{"formula": "structurally rearranged NH2- and NH-functionalized amorphous Si3N4 that has adsorbed 3.4 HF molecules per square nanometer", "case": "1.16 nm² surface cell", "xc": "HSE06//r²SCAN+rVV10", "remark": "a rebuilt layer, which a real surface needn't reach; one patch of a glass that a learned potential made", "E_vac(modified) − E_vac(unmodified), each relative to the potential deep in the slab [eV]": 0.27}
{"formula": "initially bare wurtzite ZnO(10-10) after O → 2 F substitution of 6.0 O per nm²", "case": "1.34 nm² surface cell", "xc": "HSE06//r²SCAN+rVV10", "E_vac(modified) − E_vac(unmodified), each relative to the potential deep in the slab [eV]": 1.48}
{"formula": "F-substituted bixbyite In2O3(111) (initially bare, 5.1 O nm⁻² replaced, 2 F for each)", "case": "1.78 nm² surface cell", "xc": "RPBE//r²SCAN+rVV10", "remark": "a rebuilt layer, which a real surface needn't reach", "E_vac(modified) − E_vac(unmodified), each relative to the potential deep in the slab [eV]": 0.66}
{"formula": "hydroxylated β-Ga2O3(010), with 5.8 terminal OH and 5.8 bridging OH per nm², after replacing 2.9 OH per nm² by Br", "case": "1.37 nm² cell", "xc": "r²SCAN+rVV10", "E_vac(modified) − E_vac(unmodified), each relative to the potential deep in the slab [eV]": 0.91}
{"formula": "otherwise bare amorphous InGaZnO4 slab carrying 0.9 adsorbed HF per nm²", "case": "1.16 nm² surface cell", "xc": "r²SCAN+rVV10", "remark": "one patch of a glass that a learned potential made", "E_vac(modified) − E_vac(unmodified), each relative to the potential deep in the slab [eV]": -0.58}
{"formula": "Ge(111):H (one H per top Ge atom) after 0.8 nm⁻² of the H is displaced by I", "case": "1.25 nm² surface cell", "xc": "rev-vdW-DF2//r²SCAN+rVV10", "remark": "r2SCAN+rVV10 missed its lab check on level shifts", "E_vac(modified) − E_vac(unmodified), each relative to the potential deep in the slab [eV]": 0.25}
{"formula": "initially bare amorphous HfO2, after adsorbing 5.0 HF per nm²", "case": "1.20 nm² cell", "xc": "rev-vdW-DF2//r²SCAN+rVV10", "remark": "a rebuilt layer, which a real surface needn't reach; one patch of a glass that a learned potential made", "E_vac(modified) − E_vac(unmodified), each relative to the potential deep in the slab [eV]": -0.08}
{"formula": "initially clean InP(110) with 0.7 adsorbed HBr molecules per nm²", "case": "1.47 nm² surface cell", "xc": "HSE06//r²SCAN+rVV10", "remark": "r2SCAN+rVV10 missed its lab check on level shifts", "E_vac(modified) − E_vac(unmodified), each relative to the potential deep in the slab [eV]": 0.30}
{"formula": "a rearranged form of hydroxylated hexagonal La2O3(0001), with OH, after adsorbing 0.8 HCl per nm²", "case": "1.20 nm² cell", "xc": "rev-vdW-DF2//r²SCAN+rVV10", "E_vac(modified) − E_vac(unmodified), each relative to the potential deep in the slab [eV]": 0.94}
{"formula": "anatase-phase TiO2(101) slab, bare at the start, after O → 2 F replacement at 2.6 O sites per nm²", "case": "1.16 nm² surface cell", "xc": "HSE06//r²SCAN+rVV10", "E_vac(modified) − E_vac(unmodified), each relative to the potential deep in the slab [eV]": 1.12}
{"formula": "initially bare Si0.5Ge0.5(100), with buckled dimers (p(2×2)), after adsorbing 1.6 HCl per nm²", "case": "1.23 nm² surface cell", "xc": "HSE06//r²SCAN+rVV10", "remark": "one random arrangement of the alloy; r2SCAN+rVV10 missed its lab check on level shifts", "E_vac(modified) − E_vac(unmodified), each relative to the potential deep in the slab [eV]": 0.31}
{"formula": "(111) surface of cubic bixbyite Y2O3, initially clean, following adsorption of 6.2 HCl nm⁻²", "case": "1.94 nm² surface cell", "xc": "r²SCAN+rVV10", "remark": "a rebuilt layer, which a real surface needn't reach", "E_vac(modified) − E_vac(unmodified), each relative to the potential deep in the slab [eV]": 1.00}
{"formula": "initially clean m-ZrO2(-111) with an adsorbed HCl density of 1.5 × 10¹⁴ cm⁻²", "case": "1.33 nm² surface cell", "xc": "rev-vdW-DF2//r²SCAN+rVV10", "E_vac(modified) − E_vac(unmodified), each relative to the potential deep in the slab [eV]": 0.12}
{"formula": "initially bare GaN(10-10) with 1.0 N per nm² removed and 3 Cl put in place of each", "case": "0.99 nm² surface cell", "xc": "rev-vdW-DF2//r²SCAN+rVV10", "E_vac(modified) − E_vac(unmodified), each relative to the potential deep in the slab [eV]": 1.12}
{"formula": "Si(110), with one H on each top Si atom, after adsorbing 3.2 HCl per nm²", "case": "1.25 nm² cell", "xc": "r²SCAN+rVV10", "remark": "a rebuilt layer, which a real surface needn't reach; this method missed its lab check on level shifts", "E_vac(modified) − E_vac(unmodified), each relative to the potential deep in the slab [eV]": 0.46}
{"formula": "initially bare diamond(100), with symmetric dimers (2×1), after adsorbing 7.9 H per nm²", "case": "1.01 nm² cell", "xc": "RPBE//r²SCAN+rVV10", "remark": "r2SCAN+rVV10 missed its lab check on level shifts; r2SCAN+rVV10's magnetism here may be an artefact", "E_vac(modified) − E_vac(unmodified), each relative to the potential deep in the slab [eV]": -1.47}
{"formula": "a rearranged form of amorphous Al2O3 with OH, after replacing 3.6 OH per nm² by F", "case": "1.11 nm² cell", "xc": "r²SCAN+rVV10", "remark": "a rebuilt layer, which a real surface needn't reach; one patch of a glass that a learned potential made", "E_vac(modified) − E_vac(unmodified), each relative to the potential deep in the slab [eV]": 1.23}
{"formula": "initially clean, siloxane-terminated α-quartz SiO2(0001) surface after adsorption of 7.0 HBr molecules per nm²", "case": "1.44 nm² surface cell", "xc": "HSE06//r²SCAN+rVV10", "remark": "a rebuilt layer, which a real surface needn't reach", "E_vac(modified) − E_vac(unmodified), each relative to the potential deep in the slab [eV]": 0.91}
{"formula": "rearranged OH-terminated amorphous Ta2O5 after adsorption of 4.7 HF/nm²", "case": "1.27 nm² surface cell", "xc": "HSE06//r²SCAN+rVV10", "remark": "a rebuilt layer, which a real surface needn't reach; one patch of a glass that a learned potential made", "E_vac(modified) − E_vac(unmodified), each relative to the potential deep in the slab [eV]": 0.94}
{"formula": "HF/α-MoO3(010) adsorption system (1.5 molecules nm⁻², initially clean surface)", "case": "1.29 nm² surface cell", "xc": "HSE06//r²SCAN+rVV10", "remark": "the slab may be too thin", "E_vac(modified) − E_vac(unmodified), each relative to the potential deep in the slab [eV]": 0.00}
{"formula": "AlN(10-10), with one F on each top Al and one H on each top N, after replacing 1.1 N per nm² by 3 F each", "case": "0.93 nm² surface cell", "xc": "HSE06//r²SCAN+rVV10", "remark": "a rebuilt layer, which a real surface needn't reach", "E_vac(modified) − E_vac(unmodified), each relative to the potential deep in the slab [eV]": 0.36}
{"formula": "single-layer MoS2 after substitution of 2 O for each of 11.5 S atoms per nm²", "case": "1.40 nm² surface cell", "xc": "RPBE//r²SCAN+rVV10", "remark": "a rebuilt layer, which a real surface needn't reach", "E_vac(modified) − E_vac(unmodified), each relative to the potential deep in the slab [eV]": 0.52}
{"formula": "hydroxylated rutile SnO2(110), with 4.7 terminal OH and 4.7 bridging OH per nm², after replacing 4.7 OH per nm² by Cl", "case": "1.29 nm² surface cell", "xc": "r²SCAN+rVV10", "remark": "sensitive to the slab's thickness", "E_vac(modified) − E_vac(unmodified), each relative to the potential deep in the slab [eV]": 0.83}